{"compound": "rhombohedral LaGaO3", "space_group": "R-3c", "method": "AM05", "mean electronic relative permittivity": 5.027, "long-wavelength refractive index (mean over directions)": 2.242, "birefringence (extraordinary less ordinary index)": -0.062}
{"compound": "CdP2O6 (cadmium metaphosphate)", "space_group": "P-31m, #162", "method": "DFT (LDA)", "mean electronic relative permittivity": 3.554, "long-wavelength refractive index (mean over directions)": 1.885, "birefringence (extraordinary less ordinary index)": -0.034}
{"compound": "Ca2HgZnTe4 (calcium mercury zinc telluride)", "space_group": "R3m, #160", "method": "DFT-PBEsol", "remark": "doubtful", "mean electronic relative permittivity": 7.789, "long-wavelength refractive index (mean over directions)": 2.791}
{"compound": "InGa3P4", "space_group": "Amm2", "method": "r2SCAN+D3(BJ)-ATM", "mean electronic relative permittivity": 8.925, "long-wavelength refractive index (mean over directions)": 2.988}
{"compound": "Zn3TeO2", "space_group": "Cmc21, #36", "method": "DFT-PBEsol", "remark": "doubtful", "mean electronic relative permittivity": 8.028, "mean lattice thermal conductivity at 300 K [W/(m K)]": 4.361, "mean lattice thermal conductivity at 300 K with a single isotope of each element [W/(m K)]": 4.450, "long-wavelength refractive index (mean over directions)": 2.833}
{"compound": "Pb2Cd2S3Te", "space_group": "R3m, #160", "method": "DFT-PBEsol", "remark": "doubtful", "mean electronic relative permittivity": 8.453, "long-wavelength refractive index (mean over directions)": 2.907}
{"compound": "Sr2HfZrO6 (strontium hafnium zirconium oxide)", "space_group": "I4/m, #87", "method": "DFT-PBEsol", "mean electronic relative permittivity": 4.581, "long-wavelength refractive index (mean over directions)": 2.140, "birefringence (extraordinary less ordinary index)": 0.034}
{"compound": "Ti2PtNiGe2 (titanium platinum nickel germanide)", "space_group": "R3m, #160", "system": "+2% uniaxial deformation along [0001]", "method": "DFT-PBEsol", "remark": "doubtful", "mean electronic relative permittivity": 21.20, "long-wavelength refractive index (mean over directions)": 4.604}